DFT results

ScZnAlO4 in R3m was studied in DFT (LDA), where its volume equals 10.5 Å³/atom.